Calculated properties

According to PBEsol, a neutral Ti-on-Mo antisite (Ti(Mo)) in hexagonal TiMoN2 (P6_3/mmc) (32-atom host supercell) has a N(E) within ~0.4 eV of E_F of 0.416 states/eV per atom. At the HSE06 level, a neutral Pd-site vacancy (V(Pd)) (site 2 of 4) in tetragonal Pd9AuSn2 (P4/mmm) (24 atoms per supercell, pure elements as reference) (remark: doubtful: it includes the strain energy of another functional's geometry) shows a defect formation enthalpy ΔH_f of 1.22 eV. At the HSE06 level, orthorhombic Li2PbS2Se (Cmc2_1) shows a ρ_calc of 4.166 g/cc, an average nearest-neighbor distance ⟨d_NN⟩ of 2.466 angstrom, an a of 12.30 angstrom, a lattice parameter b of 7.054 angstrom, a unit-cell parameter c of 6.694 angstrom and an average nearest-neighbor distance around Pb (CN = 4) of 2.559 angstrom. According to r2SCAN, a neutral Y vacancy in MgYPt2 (Fm-3m) (32-atom cell, from the pure elements) has a defect formation enthalpy ΔH_f of 3.60 eV. At the PBEsol level, Bi substituting for Mo (site 3 of 3) in TaMo3Se8 (Pm) (1 in 6) shows a N(E) within ~0.4 eV of E_F of 0.401 states/eV per atom. At the r2SCAN level, a freestanding sheet of WSnS4 (remark: doubtful) shows a N(E) within ~0.4 eV of E_F of 0.355 states/eV per atom. According to PBEsol, the (10-10) surface of La3Pd2CuIn3 (P-62m) (6.6 Å film) has a N(E) within ~0.2 eV of E_F of 0.741 states/eV per atom. According to r2SCAN+D3(BJ)-ATM, a sheet of W3Mo2S5Se5 (Cm) (2 layers) has a conduction-band effective mass of 0.42 m_e. At the r2SCAN level, a neutral Cu vacancy (next to 8 Cu and 4 Ni) in NiCu4 (I4/mmm) (25-atom cell) shows an average displacement of first-nearest-neighbor atoms away from the defect site of -0.028 angstrom and a maximum host-atom displacement of 0.040 angstrom. According to PBEsol, a (10-11)-oriented rhombohedral Zr3O2 surface (R-3c) (6.9 Å thin film) has a N(E) within ~0.2 eV of E_F of 0.683 states/eV per atom. At the HSEsol level, B8 aluminum arsenide shows a N(E) within ~0.4 eV of E_F of 0.153 states/eV per atom. According to MACE-MPA-0 (machine-learned potential), a (001)-oriented orthorhombic BaNiSi surface (Cmce) (11.3 Å thin film) has a γ_surf of 0.96 J/m^2.